single Ru adatom on the Ru_0.75Mg_0.25 surface alloy on Ru(0001) (alloyed in the top layer only) by RPBE (remark: not checked against measurements; the added element's arrangement is assumed) -> Ed (hopping, easiest direction) 1.716 eV, activation barrier for atomic exchange between the adatom and the surface layer 2.297 eV
single Ru adatom on the Mo(110) surface alloy with 25 at.% Zn in the outermost layer by r2SCAN+rVV10 (remark: not checked against measurements; the added element's arrangement is assumed) -> Ed (hopping, easiest direction) 1.192 eV, activation barrier for atomic exchange between the adatom and the surface layer 1.002 eV